Relaxed structures from a DFT study of Cd on B's site at the B core of the 30° Shockley partial in BAs (F-43m)

They can include metastable forms and reference structures, such as a clean host or a free molecule. Learned potentials proposed many of the starting structures, and made any amorphous part.

The defect in the perfect supercell (As288B287Cd, charge +1), relaxed in r2SCAN:
576
Lattice="17.5808 -16.5754 0 17.5808 16.5754 0 0 0 13.5337" pbc="T T T"
As 17.581 -14.503 -0.001
B 19.533 -13.817 0.001
As 13.673 -11.736 -0.001
As 19.527 -11.744 0.002
B 21.479 -11.059 0.004
B 15.626 -11.049 0
As 15.623 -8.977 0
As 21.472 -8.985 0.006
B 11.719 -8.288 -0.001
B 17.575 -8.289 0.002
B 23.42 -8.298 0.01
As 11.72 -6.215 -0.001
As 17.57 -6.217 0.002
As 23.367 -6.217 0.04
B 7.817 -5.526 -0.001
B 13.671 -5.527 0.001
B 19.519 -5.527 0.005
B 25.292 -5.541 0.04
As 7.817 -3.453 -0.001
As 13.673 -3.454 0.001
As 19.527 -3.455 0.001
B 3.911 -2.764 -0.001
B 9.769 -2.764 0.001
B 15.626 -2.766 0.002
B 21.479 -2.764 0.002
B 27.328 -2.716 0.015
As 3.909 -0.692 -0.001
As 9.769 -0.691 0.001
As 15.628 -0.695 0.002
As 21.483 -0.691 0
As 27.331 -0.646 0.013
B 0.004 -0.001 -0.001
B 5.862 -0.004 0.001
B 11.722 -0.004 0.002
B 17.58 -0.004 0.002
As 5.859 2.068 0.002
As 11.723 2.069 0.003
As 17.583 2.068 0.001
B 7.814 2.755 0.005
B 13.678 2.753 0.004
B 19.535 2.76 0.001
As 7.809 4.827 0.004
As 13.681 4.822 0.008
As 19.537 4.832 0
B 9.767 5.52 0.009
B 15.633 5.518 0.005
B 21.489 5.524 -0.001
As 9.766 7.595 0.01
As 15.637 7.59 0.004
B 17.589 8.284 0.001
As 17.596 10.357 0
B 13.746 11.035 0.048
B 11.758 8.211 0.068
As 11.885 10.235 0.251
B 16.603 -13.814 1.691
As 16.6 -11.742 1.692
As 22.461 -11.744 1.694
B 18.551 -11.053 1.694
B 12.695 -11.048 1.691
As 12.695 -8.976 1.691
As 18.547 -8.982 1.695
As 24.41 -8.982 1.697
B 8.791 -8.287 1.69
B 14.646 -8.288 1.692
B 20.497 -8.292 1.698
As 8.793 -6.215 1.69
As 14.645 -6.216 1.692
As 20.476 -6.218 1.708
As 26.364 -6.223 1.69
B 10.744 -5.526 1.691
B 16.596 -5.527 1.694
B 22.411 -5.529 1.718
As 4.888 -3.453 1.69
As 10.745 -3.453 1.692
As 16.6 -3.456 1.693
As 22.451 -3.454 1.695
As 28.329 -3.458 1.68
B 6.84 -2.765 1.692
B 12.697 -2.765 1.693
B 18.552 -2.765 1.694
B 24.409 -2.764 1.69
B 30.28 -2.763 1.687
As 0.981 -0.69 1.69
As 6.839 -0.692 1.692
As 12.698 -0.693 1.694
As 18.556 -0.693 1.693
As 24.411 -0.687 1.69
As 30.278 -0.689 1.687
B 2.933 -0.002 1.692
B 8.792 -0.005 1.694
B 14.652 -0.007 1.694
B 20.508 -0.002 1.692
B 26.357 0.025 1.702
B 32.232 0.001 1.688
As 2.93 2.071 1.692
As 8.791 2.067 1.695
As 14.655 2.064 1.696
As 20.511 2.07 1.691
As 26.365 2.091 1.693
As 32.231 2.073 1.689
B 4.883 2.759 1.694
B 10.745 2.754 1.697
B 16.607 2.756 1.695
B 22.463 2.762 1.69
B 28.322 2.768 1.69
As 10.748 4.824 1.7
As 16.61 4.828 1.695
As 22.465 4.835 1.69
As 28.323 4.84 1.69
B 6.834 5.519 1.697
B 12.716 5.477 1.723
B 18.562 5.521 1.693
B 24.417 5.527 1.69
As 12.724 7.529 1.731
As 18.566 7.594 1.692
As 24.42 7.599 1.689
B 8.785 8.28 1.7
B 14.666 8.274 1.704
B 20.517 8.286 1.691
As 14.717 10.354 1.718
As 20.522 10.359 1.69
B 16.65 11.046 1.711
B 22.472 11.05 1.69
As 16.614 13.12 1.69
B 18.564 13.812 1.69
B 28.332 -5.541 1.753
As 17.581 -14.504 3.382
B 19.534 -13.815 3.384
As 13.671 -11.74 3.382
As 19.531 -11.742 3.384
B 15.623 -11.051 3.383
B 21.484 -11.053 3.386
As 9.767 -8.975 3.381
As 15.621 -8.979 3.384
As 21.48 -8.981 3.386
B 11.718 -8.287 3.383
B 17.572 -8.29 3.386
B 23.433 -8.291 3.388
As 11.718 -6.215 3.383
As 17.564 -6.217 3.389
As 23.427 -6.218 3.387
B 7.819 -5.526 3.382
B 13.668 -5.526 3.384
B 19.51 -5.527 3.394
B 25.386 -5.531 3.383
As 7.817 -3.453 3.383
As 13.672 -3.455 3.384
As 19.526 -3.455 3.386
As 25.392 -3.456 3.377
As 31.26 -3.454 3.379
B 3.913 -2.763 3.383
B 9.769 -2.765 3.384
B 15.624 -2.767 3.385
B 21.479 -2.762 3.386
B 27.346 -2.762 3.372
As 3.911 -0.691 3.383
As 9.769 -0.693 3.385
As 15.628 -0.696 3.385
As 21.482 -0.69 3.384
As 27.344 -0.685 3.377
As 33.21 -0.691 3.379
B 0.002 -0.001 3.381
B 5.863 -0.002 3.384
B 11.722 -0.006 3.387
B 17.58 -0.004 3.385
B 23.435 0 3.383
B 29.299 0.002 3.378
As 5.861 2.07 3.385
As 11.724 2.065 3.389
As 17.583 2.067 3.385
As 23.439 2.074 3.381
As 29.299 2.075 3.38
B 13.683 2.74 3.397
B 7.815 2.759 3.387
B 19.535 2.76 3.384
B 25.388 2.772 3.384
B 31.253 2.764 3.381
As 7.814 4.831 3.387
As 13.689 4.803 3.402
As 19.539 4.831 3.383
As 25.392 4.843 3.382
B 9.769 5.518 3.39
B 15.636 5.513 3.392
B 21.49 5.524 3.382
B 27.346 5.528 3.382
As 9.767 7.591 3.39
As 15.643 7.586 3.39
As 21.494 7.596 3.381
B 11.725 8.273 3.397
B 17.595 8.282 3.389
B 23.445 8.289 3.381
As 11.724 10.354 3.419
As 17.615 10.356 3.392
As 23.45 10.361 3.38
B 13.685 11.048 3.385
B 19.558 11.049 3.389
As 19.543 13.122 3.382
B 15.632 13.812 3.38
B 16.603 -13.813 5.074
As 16.601 -11.741 5.074
As 22.463 -11.742 5.077
B 18.554 -11.052 5.076
B 12.694 -11.049 5.073
As 12.694 -8.977 5.074
As 18.551 -8.98 5.076
As 24.414 -8.979 5.079
B 8.791 -8.286 5.073
B 14.644 -8.288 5.075
B 20.503 -8.29 5.078
As 8.793 -6.214 5.074
As 14.641 -6.216 5.076
As 20.499 -6.217 5.077
As 26.367 -6.217 5.077
B 10.744 -5.526 5.075
B 16.588 -5.527 5.077
B 22.455 -5.528 5.078
B 28.322 -5.525 5.077
As 4.891 -3.453 5.074
As 10.745 -3.454 5.076
As 16.599 -3.456 5.077
As 22.46 -3.454 5.074
As 28.325 -3.451 5.066
B 6.842 -2.763 5.075
B 12.697 -2.766 5.077
B 18.551 -2.764 5.077
B 24.415 -2.765 5.073
B 30.279 -2.762 5.069
As 0.981 -0.69 5.072
As 6.841 -0.691 5.075
As 12.699 -0.695 5.078
As 18.555 -0.692 5.076
As 24.415 -0.69 5.071
As 30.278 -0.688 5.069
B 2.933 -0.001 5.074
B 8.793 -0.003 5.077
B 14.654 -0.013 5.08
B 20.506 0 5.075
B 26.367 0.004 5.068
B 32.232 0 5.071
As 2.931 2.071 5.075
As 8.793 2.07 5.078
As 14.659 2.054 5.081
As 20.51 2.071 5.074
As 26.368 2.079 5.069
As 32.231 2.073 5.072
B 4.884 2.761 5.077
B 10.746 2.757 5.08
B 16.609 2.753 5.079
B 22.461 2.764 5.073
B 28.321 2.766 5.071
As 10.747 4.829 5.081
As 16.615 4.825 5.078
As 22.465 4.836 5.073
As 28.323 4.838 5.072
B 6.836 5.523 5.079
B 12.704 5.51 5.083
B 18.566 5.519 5.077
B 24.415 5.532 5.072
As 12.706 7.584 5.082
As 18.572 7.591 5.075
As 24.419 7.602 5.072
B 8.788 8.284 5.08
B 14.658 8.282 5.079
B 20.522 8.286 5.075
As 14.668 10.357 5.07
As 20.536 10.358 5.073
B 16.622 11.049 5.073
B 22.48 11.05 5.074
As 16.613 13.122 5.07
B 18.565 13.812 5.073
As 11.728 10.36 6.728
As 17.581 -14.503 6.764
B 19.534 -13.814 6.766
As 13.671 -11.739 6.764
As 19.532 -11.742 6.767
B 15.624 -11.05 6.765
B 21.485 -11.052 6.769
As 9.767 -8.974 6.764
As 15.622 -8.978 6.766
As 21.482 -8.98 6.768
B 11.718 -8.286 6.766
B 17.573 -8.289 6.766
B 23.435 -8.29 6.77
As 11.718 -6.214 6.767
As 17.566 -6.217 6.763
As 23.43 -6.216 6.769
B 7.819 -5.525 6.767
B 13.669 -5.526 6.768
B 19.512 -5.527 6.761
B 25.389 -5.528 6.774
As 7.818 -3.453 6.767
As 13.672 -3.454 6.768
As 19.527 -3.454 6.765
As 25.392 -3.453 6.766
As 31.262 -3.451 6.758
B 3.914 -2.762 6.765
B 9.769 -2.764 6.768
B 15.625 -2.767 6.77
B 21.48 -2.761 6.764
B 27.346 -2.757 6.76
As 3.912 -0.69 6.765
As 9.77 -0.692 6.768
As 15.629 -0.697 6.771
As 21.482 -0.689 6.763
As 27.343 -0.68 6.756
As 33.212 -0.689 6.762
B 0.003 0 6.764
B 5.864 -0.001 6.767
B 11.722 -0.005 6.77
B 17.58 -0.004 6.77
B 23.434 0.002 6.761
B 29.299 0.005 6.76
As 5.862 2.071 6.768
As 11.724 2.067 6.77
As 17.584 2.067 6.77
As 23.438 2.076 6.762
As 29.3 2.077 6.761
B 13.681 2.746 6.769
B 7.815 2.76 6.769
B 19.536 2.76 6.768
B 25.387 2.778 6.755
B 31.253 2.765 6.763
As 7.814 4.833 6.77
As 13.686 4.815 6.765
As 19.54 4.831 6.768
As 25.391 4.846 6.76
B 9.768 5.521 6.772
B 15.636 5.515 6.768
B 21.491 5.524 6.767
B 27.345 5.53 6.763
As 9.767 7.595 6.771
As 15.644 7.588 6.763
As 21.495 7.596 6.766
B 11.723 8.28 6.771
B 17.595 8.284 6.764
B 23.445 8.289 6.766
As 17.617 10.357 6.752
As 23.45 10.361 6.766
B 19.559 11.05 6.758
B 13.688 11.05 6.76
As 19.545 13.123 6.762
B 15.635 13.813 6.762
As 20.48 -6.217 8.447
B 22.416 -5.526 8.44
B 28.333 -5.527 8.403
As 28.329 -3.441 8.448
B 30.283 -2.757 8.45
As 30.28 -0.683 8.45
B 26.354 0.04 8.429
As 26.362 2.1 8.441
As 12.72 7.558 8.441
As 14.727 10.36 8.419
B 16.656 11.05 8.434
As 16.62 13.124 8.45
B 16.604 -13.812 8.456
As 16.601 -11.74 8.456
As 22.462 -11.742 8.46
B 18.553 -11.052 8.458
B 12.695 -11.046 8.456
As 12.695 -8.975 8.457
As 18.549 -8.98 8.457
As 24.412 -8.98 8.462
B 8.791 -8.287 8.457
B 14.647 -8.287 8.458
B 20.499 -8.29 8.457
As 8.793 -6.214 8.458
As 14.646 -6.215 8.458
As 26.368 -6.218 8.467
B 10.744 -5.526 8.459
B 16.597 -5.527 8.459
As 4.889 -3.453 8.457
As 10.745 -3.453 8.459
As 16.601 -3.456 8.46
As 22.452 -3.452 8.454
B 6.841 -2.764 8.459
B 12.697 -2.765 8.461
B 18.553 -2.765 8.459
B 24.41 -2.76 8.456
As 0.984 -0.688 8.454
As 6.84 -0.691 8.459
As 12.699 -0.692 8.461
As 18.556 -0.693 8.459
As 24.411 -0.682 8.45
B 2.935 0 8.457
B 8.793 -0.003 8.46
B 14.652 -0.006 8.462
B 20.508 -0.001 8.458
B 32.234 0.003 8.454
As 2.932 2.072 8.457
As 8.792 2.07 8.461
As 14.655 2.065 8.462
As 20.511 2.071 8.458
As 32.232 2.076 8.454
B 4.884 2.761 8.459
B 10.745 2.757 8.463
B 16.607 2.757 8.462
B 22.463 2.763 8.456
B 28.321 2.772 8.45
As 10.747 4.83 8.462
As 16.611 4.829 8.461
As 22.466 4.835 8.457
As 28.324 4.843 8.454
B 6.835 5.522 8.462
B 12.71 5.493 8.453
B 18.563 5.522 8.46
B 24.417 5.528 8.456
As 18.567 7.594 8.458
As 24.42 7.6 8.457
B 8.786 8.285 8.463
B 14.668 8.281 8.455
B 20.518 8.287 8.458
As 20.523 10.359 8.456
B 22.473 11.05 8.458
B 18.568 13.815 8.454
As 11.899 10.274 9.89
As 17.582 -14.501 10.147
B 19.534 -13.815 10.149
As 13.674 -11.734 10.146
As 19.529 -11.743 10.149
B 15.626 -11.048 10.149
As 9.767 -8.975 10.149
As 15.624 -8.976 10.149
As 21.475 -8.983 10.15
B 11.719 -8.287 10.149
As 23.375 -6.214 10.119
B 19.52 -5.527 10.15
B 25.305 -5.533 10.124
As 25.384 -3.447 10.148
As 31.266 -3.447 10.135
B 3.912 -2.764 10.149
B 21.48 -2.763 10.149
B 27.322 -2.679 10.106
As 3.909 -0.691 10.149
As 21.484 -0.69 10.149
As 33.217 -0.683 10.144
As 27.325 -0.624 10.106
B 0.007 0.001 10.146
B 23.436 0.002 10.147
B 29.302 0.016 10.139
As 23.439 2.075 10.147
As 29.302 2.088 10.141
B 25.39 2.77 10.144
B 31.258 2.77 10.146
As 25.393 4.842 10.147
B 21.489 5.524 10.149
B 27.346 5.527 10.147
As 21.493 7.597 10.149
B 11.743 8.244 10.131
B 17.59 8.285 10.149
B 23.444 8.288 10.149
As 17.598 10.358 10.145
As 23.447 10.361 10.149
B 13.759 11.043 10.095
B 19.547 11.049 10.149
As 19.54 13.122 10.148
B 15.636 13.815 10.143
B 21.481 -11.057 10.151
B 17.575 -8.289 10.151
B 23.425 -8.295 10.15
As 11.72 -6.214 10.15
As 17.571 -6.217 10.15
B 7.817 -5.526 10.15
B 13.671 -5.526 10.151
As 7.817 -3.452 10.15
As 13.673 -3.454 10.151
As 19.528 -3.454 10.15
B 9.769 -2.764 10.152
B 15.626 -2.766 10.152
As 9.769 -0.691 10.152
As 15.628 -0.694 10.152
B 5.862 -0.003 10.15
B 11.722 -0.003 10.153
B 17.581 -0.004 10.152
As 5.859 2.069 10.151
As 11.723 2.071 10.154
As 17.583 2.069 10.152
B 7.814 2.758 10.152
B 13.678 2.754 10.155
B 19.535 2.76 10.151
As 7.81 4.831 10.154
As 13.681 4.826 10.154
As 19.538 4.832 10.15
B 9.767 5.526 10.156
B 15.633 5.519 10.153
As 9.763 7.604 10.156
As 15.638 7.592 10.151
B 16.612 -13.802 11.84
As 22.446 -11.761 11.844
As 16.605 -11.733 11.841
B 12.696 -11.049 11.84
B 18.556 -11.049 11.843
As 12.695 -8.976 11.841
As 18.552 -8.978 11.843
As 24.377 -9.028 11.848
B 8.791 -8.287 11.841
B 14.647 -8.288 11.842
B 20.503 -8.29 11.845
As 8.793 -6.214 11.841
As 14.646 -6.216 11.842
As 20.492 -6.216 11.844
B 10.744 -5.526 11.842
B 16.597 -5.527 11.843
B 22.439 -5.527 11.846
As 4.888 -3.453 11.841
As 10.745 -3.453 11.842
As 16.601 -3.455 11.843
As 22.453 -3.453 11.842
As 28.326 -3.117 11.807
B 6.84 -2.764 11.842
B 12.697 -2.765 11.843
B 18.553 -2.765 11.843
B 24.407 -2.761 11.84
B 30.316 -2.697 11.832
As 0.978 -0.693 11.839
As 6.839 -0.691 11.842
As 12.699 -0.692 11.844
As 18.556 -0.693 11.843
As 24.411 -0.686 11.838
As 30.314 -0.635 11.833
B 2.929 -0.006 11.841
B 8.793 -0.002 11.844
B 14.652 -0.006 11.845
B 20.508 -0.002 11.842
B 26.361 0.012 11.834
B 32.258 0.032 11.837
As 2.925 2.064 11.842
As 8.792 2.072 11.845
As 14.654 2.065 11.845
As 20.511 2.071 11.841
As 26.366 2.086 11.837
As 32.243 2.095 11.838
B 4.875 2.747 11.844
B 10.746 2.761 11.846
B 16.607 2.757 11.845
B 22.463 2.763 11.84
B 28.323 2.766 11.838
As 10.746 4.837 11.847
As 16.609 4.83 11.844
As 22.465 4.835 11.84
As 28.324 4.84 11.839
B 6.81 5.488 11.847
B 12.704 5.518 11.85
B 18.561 5.522 11.843
B 24.417 5.527 11.84
As 18.565 7.595 11.842
As 24.419 7.6 11.84
B 14.661 8.281 11.845
B 20.517 8.286 11.841
As 14.665 10.352 11.839
As 20.521 10.359 11.84
B 16.615 11.046 11.839
B 22.472 11.05 11.841
As 16.607 13.12 11.838
B 18.56 13.81 11.84
As 26.05 -6.314 11.851
Cd 28.307 -5.529 11.853
As 12.709 7.593 11.853
B 8.73 8.228 11.853
As 9.767 -8.976 13.532
As 25.382 -3.456 13.527
As 31.255 -3.456 13.531
As 33.213 -0.687 13.53
B 23.436 0.001 13.532
B 29.303 0.009 13.531
As 23.439 2.074 13.531
As 29.302 2.083 13.531
B 25.389 2.768 13.532
B 31.257 2.768 13.531
As 25.393 4.841 13.531
B 27.346 5.526 13.532
As 21.492 7.597 13.532
B 23.444 8.288 13.532
As 23.447 10.361 13.532
B 19.546 11.048 13.531
As 19.539 13.121 13.531
B 15.629 13.811 13.531
